Calculated properties

r²SCAN+rVV10//rev-vdW-DF2 run on reaction Si2Cl6* → 2 SiCl3* on Si-terminated PtSi(011) (axes b < a < c) precovered with 3.8 CH2CHCH2 per nm², 1.58 nm² surface supercell (remark: the same calculation in rev-vdW-DF2 missed its lab check on clean surfaces' barriers; the barrier may be too low, as DFT didn't follow the whole path; DFT didn't follow the whole path) finished: activation barrier from the adsorbed reactant = 1.50 eV, energy of the transition state relative to the gas-phase reactant = 0.83 eV
RPBE//rev-vdW-DF2 run on the reaction SiH3CH3* → CH3* + SiH3* on Ni-terminated δ-Ni2Si(100) (axes b < a < c) precovered with 13.4 Si per nm², 1.05 nm² cell (remark: the surface itself rearranges; the reactant is unbound in this method, so this means little) finished: activation barrier from the adsorbed reactant = 1.69 eV
optB88-vdW//rev-vdW-DF2 run on reaction TiCpCl3* → Ti(cyclo[CCHCHCHCH])Cl3* + H* on Al-terminated γ-TiAl(110) precovered with 7.3 CH3 per nm², 1.37 nm² surface supercell (remark: the same calculation in rev-vdW-DF2 missed its lab check on clean surfaces' barriers; the surface itself rearranges; the layer rearranges into a lower form than its reference; the barrier may be too high, as the path starts above the reactants' lowest state; counts from the reactant's rearranged layer; the top may be too high, as its layer is in a higher form than the reactant's; a lower path, on which other bonds change too, may exist) finished: activation barrier from the adsorbed reactant = 2.84 eV
rev-vdW-DF2 run on the reaction SiH2Cl2* → SiHCl2* + H* on Si-terminated Mo3Si(110) precovered with 3.7 N(CH3)2 per nm², 1.35 nm² cell (remark: this method missed its lab check on clean surfaces' barriers; the layer rearranges into a higher form than its reference, and a lower one may exist; the search may have missed a lower arrangement of the layer) finished: activation barrier from the adsorbed reactant = 0.28 eV, reverse activation barrier from the separately adsorbed products = 0.14 eV, energy of the transition state relative to the gas-phase reactant = -0.92 eV, energy of the transition state less that on the clean surface, both relative to the gas = 0.49 eV
optB88-vdW//rev-vdW-DF2 run on the reaction Hf(CH3O)* → Hf* + CH3O* on Hf/N-terminated HfN(100) (remark: the same calculation in rev-vdW-DF2 missed its lab check) finished: activation barrier from the adsorbed reactant = 1.30 eV
optB88-vdW//rev-vdW-DF2 run on the reaction Al(C2H5)3* → Al(C2H5)2* + C2H5* on Al/Ni-terminated NiAl(110) precovered with 0.6 iPr-amd per nm², 1.64 nm² cell, iPr-amd: N,N'-diisopropylacetamidinate (remark: the same calculation in rev-vdW-DF2 missed its lab check on clean surfaces' barriers) finished: activation barrier from the adsorbed reactant = 0.36 eV, energy of the transition state relative to the gas-phase reactant = -1.07 eV
RPBE//rev-vdW-DF2 run on Al(CH₃)₂Cl* → Al(CH₃)₂* + Cl* on F-precovered Al/Ir-terminated IrAl(110) (9.8 F/nm²), 1.02 nm² surface supercell (remark: the surface itself rearranges; the layer rearranges into a higher form than its reference, and a lower one may exist; an adsorbed state may be short-lived; it may split as it lands; the layer has a lower arrangement that the search missed; the saddle has no imaginary mode on a rigid slab; the search may have missed a lower arrangement of the layer; may include a further rebuilding of the surface) finished: activation barrier from the adsorbed reactant = 0.06 eV
RPBE//rev-vdW-DF2 run on CO₂(ads) → CO(ads) + O(ads) on Ir(211) with a preadsorbed CO density of 7.3 nm⁻², 1.09 nm² surface supercell (remark: the layer rearranges into a lower form than its reference; the layer has a lower arrangement that the search missed; the barrier may be too high, as the path starts above the reactants' lowest state; counts from the reactant's rearranged layer; the reactant is unbound in this method, so this means little) finished: activation barrier from the adsorbed reactant = 0.82 eV
optB88-vdW//rev-vdW-DF2 run on the reaction HCO* → CH* + O* on Al/Ru-terminated RuAl(110) (remark: the same calculation in rev-vdW-DF2 missed its lab check) finished: activation barrier from the adsorbed reactant = 0.49 eV
optB88-vdW//rev-vdW-DF2 run on surface reaction MoO₂Cl₂* → MoO₂Cl* + Cl* on silicon-terminated tetragonal MoSi₂(112) precovered with 6.5 CH₃/nm², 1.24 nm² surface supercell (remark: the same calculation in rev-vdW-DF2 missed its lab check on clean surfaces' barriers; the surface itself rearranges; the layer rearranges into a higher form than its reference, and a lower one may exist; it may split as it lands; the layer has a lower arrangement that the search missed; may include a further rebuilding of the surface) finished: activation barrier from the adsorbed reactant = 0.15 eV
optB88-vdW//rev-vdW-DF2 run on surface reaction Rh(acac)(CO)₂* -> Rh(CO)₂* + acac* on the (111) surface of Rh precovered with 3.8 CO per nm², 1.57 nm² cell, acac: acetylacetonate (remark: the same calculation in rev-vdW-DF2 missed its lab check on clean surfaces' barriers) finished: activation barrier from the adsorbed reactant = 1.08 eV, energy of the transition state relative to the gas-phase reactant = -2.51 eV, energy of the transition state less that on the clean surface, both relative to the gas = -0.22 eV
RPBE//rev-vdW-DF2 run on elementary step SiH₃Cl* → SiH₃* + Cl* on the Co/Si-terminated CoSi(100) surface precovered by 2.6 acac nm⁻², 1.56 nm² cell, acac: acetylacetonate (remark: the barrier may be too high, as the path starts above the reactants' lowest state; the reactant is unbound in this method, so this means little) finished: activation barrier from the adsorbed reactant = 0.98 eV
optB88-vdW//rev-vdW-DF2 run on reaction Cu(hfac)(cod)* → Cu(hfac)* + cod* on Al-terminated θ-CuAl2(001) precovered with 15.9 Al per nm², 1.83 nm² cell, cod: 1,5-cyclooctadiene, hfac: hexafluoroacetylacetonate (remark: the same calculation in rev-vdW-DF2 missed its lab check on clean surfaces' barriers; the surface itself rearranges; the saddle has no imaginary mode on a rigid slab) finished: activation barrier from the adsorbed reactant = 0.57 eV
RPBE//rev-vdW-DF2 run on the reaction Al(CH3)2BrCl* → Al(CH3)2Br* + Cl* on Al-terminated D023-ZrAl3(110) finished: activation barrier from the adsorbed reactant = 0.60 eV
rev-vdW-DF2 run on reaction Ni(acac)* → Ni* + acac* on Al-terminated Ni2Al3(10-11), acac: acetylacetonate (remark: this method missed its lab check; the barrier may be too low, as DFT didn't follow the whole path; the barrier may be far too high, as the path may not begin at the reactant's lowest pose; an earlier saddle may be higher) finished: activation barrier from the adsorbed reactant = 0.95 eV
r²SCAN+rVV10//rev-vdW-DF2 run on MoO₂F₂* dissociation to MoOF₂* + O* on B/Mo(110) with 23.2 B atoms/nm², 1.12 nm² surface supercell (remark: the same calculation in rev-vdW-DF2 missed its lab check on clean surfaces' barriers) finished: activation barrier from the adsorbed reactant = 0.75 eV
optB88-vdW//rev-vdW-DF2 run on the reaction SiH3CH3* → SiH2CH3* + H* on Si-terminated tetragonal WSi2(112) precovered with 4.0 N(CH3)2 per nm², 1.24 nm² cell (remark: the same calculation in rev-vdW-DF2 missed its lab check on clean surfaces' barriers) finished: activation barrier from the adsorbed reactant = 1.04 eV, reverse activation barrier from the separately adsorbed products = 1.60 eV, energy of the transition state relative to the gas-phase reactant = 0.64 eV
RPBE//rev-vdW-DF2 run on the reaction Ta(NH3)Cp(CO)4* → TaCp(CO)4* + NH3* on N-terminated ε-TaN(10-11) finished: activation barrier from the adsorbed reactant = 0.60 eV
RPBE//rev-vdW-DF2 run on hydrogen transfer to the surface (SiH₃N(CH₃)₂* → SiH₂N(CH₃)₂* + H*) on Si-terminated C54-TiSi₂(111) with an initial Br adatom density of 8.8 nm⁻², 1.36 nm² surface supercell (remark: the surface itself rearranges; an adsorbed state may be short-lived; it may split as it lands; the layer has a lower arrangement that the search missed; the search may have missed a lower arrangement of the layer; may include a further rebuilding of the surface; the layer is metastable; the reactant is unbound in this method, so this means little) finished: activation barrier from the adsorbed reactant = 1.79 eV
r²SCAN+rVV10//rev-vdW-DF2 run on Si₃H₈* → SiH₃SiH₂* + SiH₃* on iPr-amd-precovered (1.3 nm⁻²) Ni/Si-terminated NiSi(111), 1.54 nm² cell, iPr-amd: N,N'-diisopropylacetamidinate (remark: the same calculation in rev-vdW-DF2 missed its lab check on clean surfaces' barriers; an adsorbed state may be short-lived; only a state on top of the layer, and a chemisorbed one may have been missed; it may split as it lands; the layer rearranges into a higher form than its reference, and a lower one may exist) finished: activation barrier from the adsorbed reactant = 0.19 eV
rev-vdW-DF2 run on CH₃NH* dissociating to CH₃* + NH* on Al/Cu-terminated η2 CuAl(001) in the b < c < a axis convention (remark: this method missed its lab check) finished: activation barrier from the adsorbed reactant = 2.23 eV
r²SCAN+rVV10//rev-vdW-DF2 run on splitting of chemisorbed AlI₄ into adsorbed AlI₃ and an iodine adatom on Al-terminated Al₃Ti(110) (remark: the same calculation in rev-vdW-DF2 missed its lab check; a pose with a barely broken bond is lower) finished: activation barrier from the adsorbed reactant = 0.56 eV
optB88-vdW//rev-vdW-DF2 run on the reaction Ni(CO)4* → Ni(CO)3* + CO* on Si-terminated NiSi2(111) precovered with 2.6 N(CH3)2 per nm², 1.15 nm² cell (remark: the same calculation in rev-vdW-DF2 missed its lab check on clean surfaces' barriers; an adsorbed state may be short-lived) finished: activation barrier from the adsorbed reactant = 1.09 eV
optB88-vdW//rev-vdW-DF2 run on surface dissociation step SiCl₂F₂* + * → SiClF₂* + Cl* on Co/Si-terminated CoSi₂(110) (remark: the same calculation in rev-vdW-DF2 missed its lab check) finished: activation barrier from the adsorbed reactant = 0.61 eV, energy of the transition state relative to the gas-phase reactant = 0.17 eV